Crystal  Symmetry  Case  Method  Result
TiCrAs2  P-3m1  (10-10) surface, ending in As over Cr  r²SCAN  surface formation energy 1.23 J m⁻²
Ag0.508Pd0.492  Fm-3m  configurationally random alloy  r²SCAN  average volume per atom 16.0 Å^3/atom
cubic Tl3VSe4 (thallium vanadium selenide)  I-43m  point defect H_i  r2SCAN+rVV10 with HSE06 band edges  unpaired electron number in the q = +1 state 0.00; unpaired electron number in the q = 0 state 1; unpaired electron number in the q = -1 state 0.00
α-GaN  -  F_N-Li_Ga associate  HSE06  complex binding energy ((F_N-Li_Ga)[+] from F_N[2+] + Li_Ga[-], energy released on pairing) 2.02 eV; complex binding energy ((F_N-Li_Ga)[0] from F_N[2+] + Li_Ga[2-], energy released on pairing) 2.88 eV
orthorhombic intermetallic MoPt2(001) surface  Immm  top layer Pt, then Mo  r²SCAN  WF 5.47 eV
pentlandite-type RuCo8S8(110) surface  -  top layer a half layer of Co4S4, then Co4RuS4 and Co4S4  r²SCAN  outward relaxation of surface Co atoms relative to the slab center -0.03 angstrom; outward relaxation of surface S atoms relative to the slab center 0.07 angstrom
Gd2Si0.125Ge0.875O5  P21/c  random alloy  r²SCAN  average volume per atom 13.6 Å^3/atom
cubic Ba2Ru3O9 (barium ruthenium oxide)  I23  (110) facet, top layer O, then Ru  r²SCAN  WF 4.19 eV